Simulation summary

PBEsol ΔSCF on r²SCAN+rVV10 geometries run on clean (-111)-oriented monoclinic HfO2 surface, C atom (bonded to 3 H and C; one of 2 alike) of intact adsorbed acetone, coverage 0.76 per nm² (remark: not checked against measurements; a bond of the surface opens) finished: core-level C 1s binding-energy shift (relative to C bonded to 3 H and C in gaseous acetone) = -1.58 eV
DFT-HSE06 run on rutile SnO2, calcium replacing tin (Ca_Sn), net spin 3 μB at charge +1 and 2 μB at charge 0 (remark: the spin is unsure; the carrier changes its orbital on the way; from an extrapolated curve; such barriers missed their lab check, and real ones can be far lower) finished: Marcus capture barrier (electron capture at charge +1) = 0.49 eV, classical capture barrier from the configuration-coordinate curves (hole capture at charge 0) = 0.14 eV, Marcus capture barrier (hole capture at charge 0) = 0.14 eV
rev-vdW-DF2 run on bare Ru(0001), band of the Ru-O stretch of O bonded to Mo and Ru (one mode per cell) at the reacting site after the step MoO2Cl* → MoO2* + Cl* (earlier: MoO2Cl2 dissociates at its bond to Cl), 1.0 nm² cell (remark: the product may have lower forms) finished: mean length of the stretching bonds = 2.076 Å
r²SCAN ΔSCF on r²SCAN+rVV10 geometries run on pristine GaAs (110) facet, surface As atom (bonded to 3 Ga, and to Ta of the adsorbate; 0.2 Å below the adsorbate-free surface's top heavy atom) beside intact adsorbed TaCl5, coverage 0.74 per nm² (remark: its lab check passed, but had no case like this; its calibration, in a metal, may not carry over) finished: core-level As 3d5/2 binding energy (from the vacuum level of the adsorbate-free surface, calibrated to one measured line) = 45.87 eV
DFT-PBEsol run on TiN (space group Fm-3m), randomly placed W atoms on Ti sites, 12.0 per 100 lattice sites, or 24% of the Ti sites finished: typical distance from W to the nearest W = 2.71 Å, typical distance from W to the nearest Ti = 2.83 Å, typical distance from W to the nearest N = 2.10 Å, typical distance from Ti to the nearest Ti = 2.93 Å, typical distance from Ti to the nearest N = 2.08 Å, typical distance from N to the nearest N = 2.90 Å
PBEsol ΔSCF on r²SCAN geometries run on hafnon (HfSiO4), hydrogen–silicon defect pair (H_i–Si_Hf), charge +1, atom: Si with 5 O at 1.69 to 1.96 Å and 1 Si at 2.53 Å, part of the defect (remark: such values missed their lab check; the frozen core may make Si's shifts 10 to 20% too large) finished: core-level Si 2p binding-energy shift (relative to the perfect crystal) = 2.47 eV
HSE06 on r²SCAN geometries run on amorphous In-Zn mixed oxide with a molar In-to-Zn ratio of 1:1, O atom (bonded to 4 In; 2.63 Å from the defect) at an O vacancy holding two H (charge 0; as two H on metals; the missing O was bonded to 3 In and 1 Zn; nearest metals Zn at 1.9 Å, In at 2.1 Å, In at 2.2 Å, In at 2.8 Å and In at 3.0 Å) (remark: such values missed their lab check; a learned potential made the glass) finished: quadrupole coupling C_Q of ¹⁷O = 2.73 MHz
DFT-HSE06 run on monoclinic Al7ScN8 (space group Cm), calcium replacing scandium (Ca_Sc), an ordered alloy (remark: a lower state may be missing; a further charge may be stable; not checked against measurements) finished: highest stable charge = 2 e, lowest stable charge = -1 e
transition-state theory on r²SCAN+rVV10 run on single Ti atom adsorbed on the Al(111) surface at a biaxial tensile strain of 1.5% (remark: not checked against measurements; only a scale, as the barrier is under 3 kT) finished: rate per path of hopping in the easiest direction (400 °C) = 1.8e+11 s⁻¹
ωB97X-D3(BJ) run on gaseous Sb(NHMe)3⁺, doublet, cation of: tris(methylamido)antimony finished: Hirshfeld charge on the Sb atom = 0.63 e, least positive Hirshfeld charge on one methylamido ligand = 0.00 e, most positive Hirshfeld charge on one methylamido ligand = 0.37 e, Hirshfeld spin population on the Sb atom = 0.03, lowest Hirshfeld spin population on one methylamido ligand = 0.01, highest Hirshfeld spin population on one methylamido ligand = 0.95
ωB97M-V//r²SCAN+rVV10 run on am-Al2O3 with 7.2 F per nm² of surface, ligand transfer F* + HCOOH → HCOO* + HF, which hands HCOO to a top Al atom (originally bonded to 2 O and 2 F), 1.11 nm² cell (remark: not checked against measurements; one patch of a glass that a learned potential made; the surface is metastable, as it has a lower form) finished: energy of the most strongly bound state found (relative to the separated reactants) = -1.15 eV
rev-vdW-DF2 run on β-Si3N4(0001) functionalized with NH2 at 6.0/nm² and NH at 6.0/nm², band of the symmetric N-H stretch of NH2 bonded to Hf and N (one mode per cell) at the reacting site after the step N-HfCl3* + N2H4 → N-HfCl2(NHNH2)* + HCl (earlier: HfCl4 binds at N-H and loses Cl as HCl), 1.5 nm² cell (remark: the product may have lower forms) finished: mean length of the stretching bonds = 1.026 Å